- exchange reaction SiHCl3(g) + SiF4(g) → SiHCl2F(g) + SiClF3(g): ωB97X-D3(BJ) activation entropy ΔS‡ at 298 K and 1 bar for the singlet pathway from isolated reactants -159.2 J/(mol K), change in zero-point energy on going from the free reactants to the singlet transition state 1.6 kJ/mol
- gas-phase addition reaction of RuOF4 with HBr giving Ru(OH)BrF4: ωB97X-D3(BJ) (remark: spin-contaminated) entropy of activation at 298 K and 1 bar relative to the separated reactants on the triplet path -124.5 J/(mol K), zero-point component of ΔH‡ for the S = 1 pathway vs. separated reactants -6.0 kJ/mol
- gas-phase formation of AlI3 and HF from AlFI2 and HI by protonolysis: ωB97X-D3(BJ) activation entropy ΔS‡ at 298 K and 1 bar for the singlet pathway from isolated reactants -150.3 J/(mol K), change in zero-point energy on going from the free reactants to the singlet transition state -0.2 kJ/mol
- the gas-phase abstraction Pt(CH3)2(CO)2 + Cl → Pt(CH2)(CH3)(CO)2 + HCl: ωB97X-D3(BJ) molar activation entropy from infinitely separated reactants along the doublet reaction path at 1 bar and 298 K -117.3 J/(mol K), ZPE(TS) − ΣZPE(isolated reactants) for the doublet path -17.9 kJ/mol
- gas-phase formation of SiBrF3 and HF from SiF4 and HBr by protonolysis: ωB97X-D3(BJ) activation entropy ΔS‡ at 298 K and 1 bar for the singlet pathway from isolated reactants -122.9 J/(mol K), change in zero-point energy on going from the free reactants to the singlet transition state 0.7 kJ/mol
- the gas-phase protolysis Ti(CH3O)2I2 + CH3OH → Ti(CH3O)3I + HI: ωB97X-D3(BJ) activation entropy ΔS‡ at 298 K and 1 bar for the singlet pathway from isolated reactants -165.1 J/(mol K), change in zero-point energy on going from the free reactants to the singlet transition state -11.5 kJ/mol
- gas-phase oxygen atom transfer (OAT) reaction of Co(CH2CHCH2)(CO)2 with N2O forming CoO(CH2CHCH2)(CO)2 and N2: ωB97X-D3(BJ) entropy of activation at 298 K and 1 bar relative to the separated reactants on the triplet path -128.0 J/(mol K), zero-point component of ΔH‡ for the S = 1 pathway vs. separated reactants -9.2 kJ/mol
- exchange reaction RhCl3(g) + SiH(CH3)3(g) → RhHCl2(g) + SiCl(CH3)3(g): ωB97X-D3(BJ) (remark: a ground state's spin is unsure) activation entropy ΔS‡ at 298 K and 1 bar for the singlet pathway from isolated reactants -186.7 J/(mol K), change in zero-point energy on going from the free reactants to the singlet transition state 4.1 kJ/mol
- gas-phase formation of W(CH3O)3Br2 and HBr from W(CH3O)2Br3 and CH3OH by protonolysis: ωB97X-D3(BJ) molar activation entropy from infinitely separated reactants along the doublet reaction path at 1 bar and 298 K -171.8 J/(mol K), ZPE(TS) − ΣZPE(isolated reactants) for the doublet path -6.6 kJ/mol
- gas-phase formation of B(OCH3)3 and HCl from BCl(OCH3)2 and CH3OH by protonolysis: ωB97X-D3(BJ) activation entropy ΔS‡ at 298 K and 1 bar for the singlet pathway from isolated reactants -173.4 J/(mol K), change in zero-point energy on going from the free reactants to the singlet transition state 3.2 kJ/mol
- vapor-phase conversion of ReCl5 to Re((CH3)3CNH)Cl4 by protonolysis with (CH3)3CNH2 (byproduct HCl): ωB97X-D3(BJ) (ωB97X-V for some structures) entropy of activation at 298 K and 1 bar relative to the separated reactants on the triplet path -176.8 J/(mol K), zero-point component of ΔH‡ for the S = 1 pathway vs. separated reactants -11.8 kJ/mol